DFT results

At the HSE06 level, O on S's site beside a vacancy of S across the layer in free-standing monolayer 2H-MoS2 (remark: a charge is only barely stable) shows a ground-state charge for electron chemical potential at midgap of 0.00 e, a highest accessible stable charge state q of 1 e and a q_min (stable charge states) of -1 e.
At the HSE06 level, an N vacancy near the Si3N4/GaN interface, polar faces of GaN (5.3 Å inside the a-Si3N4 layer, measured from interface 2 with the N-face (000-1) of GaN, site bonded to 3 Si atoms) (remark: one site in one model; a metastable level; includes a wider rearrangement of the stack; the defect moves or rebonds away from this site; this method missed its lab check) shows a trap energy ET − EV for the +2/+1 transition, with respect to the GaN valence band of 1.14 eV, an E_CBM(GaN) − ε(+2/+1) of 2.07 eV, a thermodynamic transition level ε(+2/+1) relative to the valence band maximum of amorphous Si3N4 of 0.71 eV and an energy from the +2/+1 transition level up to the amorphous Si3N4 CBM of 3.74 eV.